Simulation summary

| Formula | System | Method | Remark | E_bind (> 0 if bound) relative to interstitial H 5.0 Å into amorphous SiO2, E_F at mid-gap (a-InGaZnO4) [eV] | Binding energy of H relative to interstitial H at 5.0 Å into the amorphous SiO2, positive for bound, E_F at the a-InGaZnO4 CBM [eV] |
|---|---|---|---|---|---|
| B on Si's site with added H near the interface of amorphous SiO2 on amorphous InGaZnO4 (model 2) | 3.0 Å into the amorphous SiO2 from interface 1 | r²SCAN | one site in one model; includes a wider rearrangement of the stack; not checked against measurements | 1.76 | 1.76 |